DFT results

A Zn atom (bonded to 4 O; 1.63 Å from the defect) at an O vacancy (charge +2; the missing O was bonded to 2 Ga and 1 Zn; nearest metals Zn at 1.6 Å, Ga at 2.3 Å, Ga at 2.3 Å, Ga at 2.6 Å and Ga at 3.2 Å) in amorphous form of InGaZnO4 was studied in LAK on r2SCAN geometries (remark: such values missed their lab check; a learned potential made the glass), where its ⁶⁷Zn quadrupolar coupling constant C_Q equals -30.1 MHz. Sb substituting for Si at the coincidence interface of tetragonal MoSi2(110) with Si-terminated 3C-SiC(111) (one solute atom per 0.71 nm², matched at 4:9 surface cells, rotated by 0.1°, SiC strained by -2% and -2.3%) was studied in RPBE (remark: the same calculation in r2SCAN missed its lab check; an idealized interface, with no sites tried inside the SiC; includes a transfer of charge that parted faces wouldn't have), where its Rice-Wang strengthening energy per solute atom (positive = strengthening, negative = embrittling), solute remaining on the SiC surface equals -2.71 eV. Within CCSD(T)//PBE0-D3(BJ), the gas-phase reaction WOBr4 + SiH4 → W(O)HBr3 + SiH3Br (remark: not checked against measurements) is found to have a heat of reaction at 298 K (ΔH, negative if exothermic) of -11.6 kJ mol⁻¹. Antisite Si on the N sublattice (Si_{N}) in β-Si3N4 (3-coordinate N site, mean N–Si bond length 1.74 Å, spin-only moments 1 μB (charge 0) and 0 μB (charge -1), charge 0 in a higher-lying local minimum) was studied in HSE06 (remark: one charge is never the lowest (negative U); such values missed their lab check), where its full width at half maximum of the emission band at 0 K for electron capture at charge 0 equals 0.52 eV and its emission FWHM at 0 K for hole capture in charge state -1 equals 0.48 eV. Within r2SCAN+rVV10, wurtzite AlN with B on 25% of the cation sites (stress-free, one quasi-random Al36B12N48 cell) is found to have a piezoelectrically stiffened longitudinal sound velocity along the c axis of 11.17 km/s. Within HSE06-D3//r2SCAN+rVV10, clean Si0.5Ge0.5(100)-p(2×2) with buckled dimers and adsorbed OH (adsorbed without dissociation, 0.82/nm²) (remark: the same calculation in r2SCAN+rVV10 missed its lab check; one random arrangement of the alloy) is found to have an E_ad (negative values indicate attraction to the surface) of -4.26 eV. the gas-phase reaction P(OH)3 → P(OH)2 + OH was studied in a collision-limit estimate on PBE0-D3(BJ) (remark: not checked against measurements), where its log10 k_∞ (s⁻¹), upper bound, 200 °C equals -28.2, its log10 k_∞ (s⁻¹), upper bound, 300 °C equals -20.0 and its log10 k_∞ (s⁻¹), upper bound, 400 °C equals -14.3. Within r2SCAN+rVV10, a rutile TiO2/SnO2 (100) superlattice (alternating blocks of 5 and 1 cation layers, unstressed cell, P2/m, crystallographic axes of ideal rutile) (remark: not checked against measurements; the rutile cell can't hold a distortion that may lower it) is found to have an a-axis lattice constant of 4.618 Å, a b lattice parameter of 4.610 Å, a lattice parameter c of 2.991 Å and a volume per formula unit of 31.84 Å^3.